We ran DD-PBE0 on Ca substituting for Al at the (01-12) twin boundary in corundum Al2O3 (charge state q = -1, one solute per 0.98 nm² of boundary) (remark: not checked against measurements; no finite-size charge correction) and found that its E_seg at the most stable segregation site, relative to a substitutional site in bulk Al₂O₃ (negative if bound) is -1.18 eV.